DFT results

Crystal  Space group  System  Functional  Remark  Result  experimental value
HfZrN2  P-6m2  (11-20) face, t_film = 7.9 Å  PBEsol  doubtful: it includes the strain energy of another functional's geometry  surface energy 2.81 J/m2  -
PtAgCu3  R3m  (11-20) face, t_film = 4.1 Å  r2SCAN  doubtful: it includes the strain energy of another functional's geometry  surface energy 1.66 J/m2  -
GeSi3C3Sn  P3m1  neutral missing Si atom (v(Si)) (site 3 of 3), supercell of 32 atoms  PBEsol  -  mean outward shift of the defect site's first shell of neighbours 0.240 Å; largest shift of a host atom 0.254 Å  -
B2 MnPd  Pm-3m  -  LDA (VWN)  not the ground state  density of states within about 0.2 eV of the Fermi level 0.634 states/eV per atom; spin polarisation near the Fermi level -58.47 %; largest spin moment on one atom 3.793 μB  MnPd (P4/mmm): ordered moment 4.4 μB (for Mn, neutron diffraction)
Ta3NbO10  Pmm2  Re substituting for Ta (7-fold site), 1 in 6  PBEsol  doubtful: the moment doesn't fit the electron count, so bands are partly filled on this k-mesh  calculated widest gap near the Fermi level 0.998 eV; calculated gap between filled and empty levels 0.000 eV  -
BaSn3  P63/mmc  (0001) face, t_film = 5.4 Å  PBEsol  -  work function 2.98 eV  -
BiSbSeTe2  -  P substituting for Te (site 2 of 4) in a sheet, 1 in 8  PBE  -  calculated widest gap near the Fermi level 0.548 eV; calculated gap between filled and empty levels 0.000 eV  -
SnSi4C5  R3m  -  PBE  -  lattice constant a 3.198 Å; lattice constant c 39.48 Å  -
GeSi2  C2/m  (001) surface, 13.5 Å film, hydrogen-capped  LDA  doubtful: it includes the strain energy of another functional's geometry  surface energy relative to the bulk and H2 molecules 0.103 J/m²  -
NaSrIn3P4  P-43m  neutral In interstitial (In(i)), supercell of 36 atoms  PBEsol+D3  -  calculated widest gap near the Fermi level 0.232 eV; calculated gap between filled and empty levels 0.000 eV  -
AlIn3AsSb3  R3m  -  PBEsol  -  formation energy -0.10 eV/atom  -
In3As2Sb  P3m1  neutral missing Sb atom (v(Sb)), supercell of 24 atoms  HSEsol  doubtful: the moment doesn't fit the electron count, so bands are partly filled on this k-mesh  net spin moment of the cell 0.514 μB; largest spin moment on one atom 0.053 μB  -
SnSiO4  Cmmm  neutral O vacancy (4-fold site), 24-atom cell, from the pure elements  MACE-MPA-0 (machine-learned potential)  -  formation energy 3.63 eV  -
Cu2GaBS4  I-4  (100) face, t_film = 5.1 Å  PBEsol  -  ionization potential 5.61 eV  -
Ge5SiN8  Pm  -  PBEsol  -  lattice constant a 7.968 Å; lattice constant b 3.052 Å; lattice constant c 7.983 Å  -
lithium fluoride  -  (001) face, t_film = 22.0 Å  PBE+D3(BJ)  doubtful: it includes the strain energy of another functional's geometry  surface energy 0.60 J/m2  LiF (Fm-3m): surface energy 0.34 J/m² (experimental)